First-principles data

Compound	Symmetry	System	Method	Remark	Result
TaF5 adsorbed on amorphous SiO2 with 4.1 OH per nm²	-	coverage 0.69 per nm², intact	r2SCAN+rVV10	one small patch, and a learned potential made the glass; the surface is metastable, as it has a lower form	distortion energy of the surface on adsorption 0.35 eV; E_def(adsorbate) 0.51 eV; adsorbate-surface interaction energy relative to the deformed fragments -2.28 eV; ΔEc,nl on adsorption (nonlocal dispersion term) -0.20 eV; change in zero-point vibrational energy on adsorption 0.02 eV; highest normal-mode wavenumber of the adsorbate in the harmonic approximation 753 cm^-1
a single Pt adatom on bare θ-TaN(0001), ending in Ta	-	-	r2SCAN+rVV10	this method missed its lab check on metal adatoms; the program warned about an electronic state; the slab's magnetism may be an artefact	adatom binding energy relative to the free atom (negative = bound) -7.507 eV
Ta2N	P-31m	dissolved Ti, rich limits set by the pure elements or spontaneous vacancies, ignoring other compounds	RPBE on r2SCAN geometries	the same calculation in r2SCAN missed its lab check	Q (V_Ta mechanism, equilibrium, Ta-rich, from the most stable site) 5.62 eV; N-rich equilibrium activation enthalpy of diffusion via V_Ta, with its most stable site as the zero of energy 4.45 eV
LiLaBi₂	No. 129	at the r2SCAN equilibrium geometry	r2SCAN + SOC	without dispersion, so weakly bound layers or chains may lie too far apart	Fermi velocity averaged over the Fermi surface 7.03 ×10⁵ m/s
lanthanum tritelluride (LaTe₃)	No. 63	r²SCAN meta-GGA geometry, axes labelled b, c, a from longest to shortest	HSE06 hybrid DFT	without dispersion, so weakly bound layers or chains may lie too far apart	resistivity–mean free path product for transport along a, constant-λ approximation 14.7 ×10⁻¹⁶ Ω m²; (ρ₀λ)_b, constant mean free path 3700 ×10⁻¹⁶ Ω m²; product of bulk resistivity and electron mean free path for current along c, with constant mean free path 14.7 ×10⁻¹⁶ Ω m²; resistivity times electron mean free path (same λ for all states, from the directional mean of the conductivity) 21.9 ×10⁻¹⁶ Ω m²
H₃O⁺-mediated Zr–O bond hydrolysis in Zr(OH)₃–OZr(OH)₃ (ZrO₂ cluster model) in aqueous solution	-	explicit solvation by 3 extra waters, 1 molar etchant, hydrolytic mechanism	ωB97M-V/SMD//B3LYP-D4	this method missed its lab check; the change with temperature is unreliable; the metal has fewer neighbors than in many solids, so may react far more easily than its film; the metal may hold too few waters; ωB97M-V's barriers on metals are below measured ones; forms with a further bridge, which can be much lower, were left out	largest free energy barrier at 80 °C measured from the reactants or any preceding minimum 59.4 kJ/mol; log10(k_Eyring/s⁻¹) per bond at 80 °C with 1 mol/L etchant 4.1; largest free energy barrier at 160 °C measured from the reactants or any preceding minimum 61.5 kJ/mol; log10(k_Eyring/s⁻¹) per bond at 160 °C with 1 mol/L etchant 5.5
c-boron monoarsenide	-	Mgᵢ	r2SCAN with HSE06 band edges	a lower state may be missing	(2+/+) thermodynamic transition level above the valence band edge 1.59 eV; (2+/+) thermodynamic transition level below the conduction band edge 0.24 eV
dissociation of adsorbed CH₃C(O)CC(CH₃)O into adsorbed CH₃CCC(CH₃)O and adsorbed O on the Ru/Si-terminated (110) surface of CsCl-type RuSi	-	-	RPBE//rev-vdW-DF2	not checked against measurements	ΔE_rxn (species adsorbed separately) 0.46 eV
gas-phase ion-pair formation e⁻ + SnH2(tBu) → SnH(tBu)⁺ + H⁻ + e⁻	-	-	PBE0-D3(BJ)//ωB97X-D3(BJ)	not checked against measurements	0 K thermochemical limit for the reaction 8.71 eV
ordered Hf₀.₅Zr₀.₅O₂	No. 7	F(O)-Si(Hf), ordered alloy, lowest-energy configuration for each charge state	DD-r2SCAN	not checked against measurements	V_rel (q = -1, EF = VBM) 7.1 Å3; relaxation volume for q = -1, EF at the CBM 4.9 Å3; change in formation energy per unit tensile biaxial strain in the (001) plane for charge state -1 with the Fermi level at the valence band maximum -248 meV/%; formation energy strain slope, uniaxial tension ∥ [100], q = -1, EF − E_VBM = 0 -76 meV/%
amorphous indium gallium zinc oxide with an atomic ratio of In:Ga:Zn = 1:3:6	-	Ga atom (bonded to 4 O at 1.83 to 1.88 Å), defect-free, melt-quenched sample 3	r2SCAN with semicore states	such values missed their lab check; a learned potential made the glass	gallium-71 quadrupolar coupling C_Q 10.2 MHz
gaseous RuF(OH)	-	name: fluoro(hydroxo)ruthenium	PBE0-D3(BJ)//ωB97X-D3(BJ)	not checked against measurements	VIE 9.77 eV; EA_vert 1.48 eV; adiabatic electron affinity 1.59 eV; anion vertical detachment energy 1.72 eV
decomposition of HCHO* into CH₂* and O* over the Mo/Si-terminated (110) facet of MoSi₂ in its tetragonal phase	-	-	r2SCAN+rVV10//rev-vdW-DF2	the same calculation in rev-vdW-DF2 missed its lab check	Ea from the adsorbed reactant 0.97 eV; transition-state energy referenced to the vapour-phase reactant -1.21 eV
bare W(110)	-	C atom (in C6H15O3Si; bonded to 2 H, O and C; C-O 1.44 Å, C-C 1.51 Å; one of 2 alike) of reacted Si(OEt)4 (split into C6H15O3Si (on W) and C2H5O (on W)), coverage 0.88 per nm²	PBEsol ΔSCF on r2SCAN+rVV10 geometries	its lab check passed, but had no case like this; other products may be lower	C 1s core-level binding energy (CLBE, Fermi-level reference, aligned to one measured peak) 286.24 eV
amorphous In-Ga-Zn oxide (In:Ga:Zn = 1:2:1)	-	Ga atom (bonded to 4 O; 3.63 Å from the defect) at an O vacancy (charge +2; the missing O was bonded to 2 In and 1 Ga; nearest metals Ga at 2.0 Å, In at 2.0 Å, In at 2.9 Å, In at 3.4 Å and Ga at 3.5 Å)	r2SCAN meta-GGA	not checked against measurements; a learned potential made the glass; includes a lasting rearrangement of the glass; without the cell's charged background, about 0.2 eV higher per unit of positive charge; with the core hole its sign may differ	Ga 1s XPS binding energy shift (initial-state approximation) referenced to the mean of all Ga sites in the defect-free film 0.29 eV; initial-state Ga 1s core-level binding energy shift relative to the same atom in the defect-free structure 0.13 eV
amorphous indium gallium zinc oxide with an atomic ratio of In:Ga:Zn = 1:1:4	-	Zn atom (bonded to 4 O; 2.79 Å from the defect) at interstitial H (charge +1; as a hydroxyl; nearest metals Zn at 2.3 Å, Zn at 2.4 Å, Zn at 2.5 Å, Zn at 2.6 Å and In at 2.7 Å)	r2SCAN meta-GGA	such values missed their lab check; a learned potential made the glass; the sign means little, as η is near 1	QCC C_Q for Zn-67 -9.0 MHz; quadrupolar asymmetry 0.99
dissociative electron attachment to gas-phase MoO₂H₂ yielding O⁻ and Mo(O)H₂	-	-	CCSD(T)//ωB97X-D3(BJ)	not checked against measurements; some of this molecule's thresholds have a large triples correction	0 K thermochemical limit for the reaction 5.25 eV
Al5W	P6322	W on Al's site, site of multiplicity 2 and symmetry 3.2, lowest such form found	r2SCAN meta-GGA	-	Ω_rel (supercell size: 216 sites) -0.2 Å3
clean (0001) facet of Ru	-	reaction [C2H5S]* + Ru(EtCp)2 → EtCp* + [C2H5S]Ru(EtCp) (Ru(EtCp)2 = bis(ethylcyclopentadienyl)ruthenium) at a full inhibitor layer of ethanethiol (bound by EtSH → C2H5S* + ½ H2; 6.3 per nm²), less one molecule per cell,, A = 1.57 nm², P = 10 Pa	transition-state theory on r2SCAN+rVV10	not checked against measurements; from a constrained structure, not a true saddle; the final products' energy is unknown; with estimated vibrations	log10(r_net / s⁻¹) per site at 150 °C, competing reactions neglected -54.5; log10(r_net / s⁻¹) per site at 250 °C, competing reactions neglected -44.4; log10(r_net / s⁻¹) per site at 350 °C, competing reactions neglected -37.5
reaction MoCp(NO)* → Mo(NO)* + (Cp)* on Mo(321)	-	-	optB88-vdW//rev-vdW-DF2	this method puts whole depositions too far uphill; a ligand is bound by another atom than usual	ΔE_rxn (species adsorbed separately) -0.43 eV
a-InZnO (In:Zn = 1:3)	-	Zn atom (bonded to 4 O; 3.83 Å from the defect) at an O vacancy (charge +2; the missing O was bonded to 2 In and 1 Zn; nearest metals In at 2.3 Å, Zn at 2.3 Å, In at 2.7 Å, Zn at 2.8 Å and Zn at 2.9 Å)	r2SCAN meta-GGA	not checked against measurements; a learned potential made the glass; without the cell's charged background, about 0.2 eV higher per unit of positive charge; with the core hole its sign may differ	Zn 1s XPS binding energy shift (initial-state approximation) referenced to the mean of all Zn sites in the defect-free film 0.46 eV; initial-state Zn 1s core-level binding energy shift relative to the same atom in the defect-free structure 0.00 eV
an O vacancy in amorphous Ga-Zn oxide (Ga:Zn = 1:2)	-	156-atom sample no. 3	HSE06 (relaxed in HSE06)	a learned potential made the glass; not checked against measurements; corrected for the glass's own relaxation	minimax barrier for long-range diffusion starting at the lowest-energy site, charge state +2 1.33 eV
a-InGaZnO₄ obtained at a quenching rate of 3 K ps⁻¹	-	O atom (of those within 4 Å) whose 1s level changes most at an O vacancy (charge 0)	LAK ΔSCF on r2SCAN geometries	not checked against measurements; a learned potential made the glass; some sites may ionize in a larger cell; some sites include a lasting rearrangement of the glass	ΔEB(O 1s) relative to the O average in the defect-free film (mean of 27 sites) -0.11 eV; shift in O 1s core-electron binding energy (ΔCEBE) from the O average of the film without defects, minimum of 27 sites -0.81 eV; Eb(O 1s, highest of 27 sites) − Eb(O 1s, defect-free film mean) 1.00 eV; 1-sigma scatter of the oxygen 1s core-electron binding energy shift (ΔCEBE) across 27 sites 0.46 eV; chemical shift of the O 1s binding energy with respect to its average in the defect-free film, averaged over the 3 O atoms bound to 2 Ga and 2 Zn 0.51 eV; average O 1s binding energy shift of the 6 O atoms coordinated by 1 In, 1 Ga and 1 Zn, with respect to the O average in the defect-free film -0.42 eV
hydrogen interstitial (H_i) in a-In-Ga-Zn-O with In:Ga:Zn = 3:1:1	-	averaged across samples	HSE06 (relaxed in HSE06) + transition-state theory with r2SCAN prefactors	a learned potential made the glass; the activation energy is too high, to judge by measurements	log10 D (cm²/s) at 100 °C, EF at the CBM, with trapping in charge state -1 -18.5; log10 D (cm²/s) at 200 °C, EF at the CBM, with trapping in charge state -1 -14.8; log10 D (cm²/s) at 300 °C, EF at the CBM, with trapping in charge state -1 -12.4; log10 D (cm²/s) at 400 °C, EF at the CBM, with trapping in charge state -1 -10.8